Calculated properties

1. dried a-SiO$_{2}$ with strained, exposed Si atoms and 1.4 free OH groups per nm², surface O atom (bonded to Si, and to Xe of the adsorbate; 0.8 Å below the adsorbate-free surface's top heavy atom) beside reacted XeF2 (split into FXe (on O) and F (on Si)), at a coverage of 0.69/nm²: r2SCAN+rVV10 (remark: one small patch, and a learned potential made the glass; the surface is metastable, as it has a lower form; other products may be lower) d(O–Si) 1.63 angstrom, O(surface)-Xe(adsorbate) bond distance 2.03 angstrom